B$_2$InN$_4$Sc (No. 156) (periodic 2/2 multilayer) was studied in PET-OMAD-S (machine-learned potential), where its formation energy from the elements equals -0.4 eV per atom. CuGaSSe (No. 24) (periodic 1/1 multilayer) was studied in BLYP (remark: doubtful: it includes the strain energy of another functional's geometry), where its formation energy from the elements equals -0.5 eV per atom. Within DFT-PBEsol, Al$_2$Na$_6$Zn (No. 12) (remark: doubtful: it includes the strain energy of another functional's geometry) is found to have a formation energy from the elements of 0.1 eV per atom. HfZrTi2N2 (Pm) (1 + 1 superlattice) was studied in DFT-PBEsol (remark: doubtful: it includes the strain energy of another functional's geometry), where its formation energy from the elements equals -1.4 eV per atom. Within DFT-PBE, Si2TeS3 (C2) is found to have a formation energy from the elements of -0.5 eV per atom. Within MACE-MPA-0 (machine-learned potential), a freestanding sheet of S$_2$Ta (remark: doubtful: it includes the strain energy of another functional's geometry) is found to have a formation energy from the elements of -1.1 eV per atom. GeHg$_2$O$_6$Pb (No. 148) (periodic 1/1 multilayer) was studied in DFT-r2SCAN (remark: doubtful: it includes the strain energy of another functional's geometry), where its formation energy from the elements equals -0.9 eV per atom. Within PET-OMAD-S (machine-learned potential), CN$_2$NbTaTi (No. 1) (periodic 2/2 multilayer) is found to have a formation energy from the elements of -1.0 eV per atom. Within revTPSS, AgCuIn$_2$S$_2$Se$_2$ (No. 5) (periodic 1/1 multilayer) (remark: doubtful: it includes the strain energy of another functional's geometry) is found to have a formation energy from the elements of -0.3 eV per atom. Within PET-OMat-S (machine-learned potential), Cl$_6$TeTl$_2$ (No. 225) is found to have a formation energy from the elements of -1.0 eV per atom. MoN$_2$Si (No. 194) was studied in SevenNet-0 (machine-learned potential), where its formation energy from the elements equals -0.1 eV per atom. Li2NaSi (I4/mmm) was studied in DFT-r2SCAN (remark: doubtful: it includes the strain energy of another functional's geometry), where its formation energy from the elements equals -0.1 eV per atom. GaHf$_2$Pt (No. 47) was studied in LAK (remark: doubtful: it includes the strain energy of another functional's geometry), where its formation energy from the elements equals -0.7 eV per atom. TaTiNb2Re4 (P21/m) (2 + 2 superlattice) was studied in MACE-MPA-0 (machine-learned potential), where its formation energy from the elements equals -0.2 eV per atom. GaAlSbAs (Cm) (4 + 4 superlattice) was studied in DFT-PBE (remark: doubtful: it includes the strain energy of another functional's geometry), where its formation energy from the elements equals -0.3 eV per atom. Within rSCAN, Mg2Co2N (P4/mmm) (remark: not the ground state; doubtful: it includes the strain energy of another functional's geometry) is found to have a formation energy from the elements of -0.1 eV per atom. A freestanding sheet of Br$_2$Ni was studied in SevenNet-l3i5+D3(BJ) (machine-learned potential), where its formation energy from the elements equals -0.5 eV per atom. Na6BiP (P-6m2) (1 + 1 superlattice) was studied in DFT-PBEsol, where its formation energy from the elements equals -0.3 eV per atom. Within PBE+D3(BJ), a sheet of MoSSe is found to have a formation energy from the elements of -0.7 eV per atom. A freestanding sheet of MoSeTe was studied in PBE+D3(BJ), where its formation energy from the elements equals -0.3 eV per atom. Within DFT-PBE, Al$_2$AsSb (No. 115) (periodic 1/1 multilayer) is found to have a formation energy from the elements of -0.3 eV per atom. Within DFT-r2SCAN, Al$_4$As$_4$BiIn$_2$P (No. 156) (periodic 2/2 multilayer) is found to have a formation energy from the elements of -0.4 eV per atom. Within DFT (LDA), AlN$_3$Sc$_2$ (No. 71) (remark: doubtful: it includes the strain energy of another functional's geometry) is found to have a formation energy from the elements of -2.0 eV per atom. Within rev-vdW-DF2, a freestanding sheet of MoTe$_2$ is found to have a formation energy from the elements of -0.1 eV per atom. AlInO$_3$ (No. 194) was studied in RPBE (remark: doubtful: it includes the strain energy of another functional's geometry), where its formation energy from the elements equals -2.1 eV per atom. MoNbSe$_4$ (No. 187) was studied in PBE+D3(BJ), where its formation energy from the elements equals -0.8 eV per atom. Within SevenNet-l3i5 (machine-learned potential), AgPd$_2$Sn (No. 225) is found to have a formation energy from the elements of -0.4 eV per atom. Within DFT-PBEsol, indium aluminum gallium oxide (In2AlGaO6) (No. 164) (SL with (m, n) = (2, 2)) is found to have a formation energy from the elements of -2.1 eV per atom. Within WC, Li4TeSeO6 (P1) (1 + 1 superlattice) (remark: doubtful: it includes the strain energy of another functional's geometry) is found to have a formation energy from the elements of -1.6 eV per atom. LiTi2O3 (P-3m1) was studied in DFT-PBE, where its formation energy from the elements equals -2.5 eV per atom. Cd4TeSSe2 (P3m1) (2 + 2 superlattice) was studied in MACE-MPA-0 (machine-learned potential), where its formation energy from the elements equals -0.6 eV per atom. Within DFT-PBE, H$_7$Hf$_4$O (No. 215) is found to have a formation energy from the elements of -0.8 eV per atom.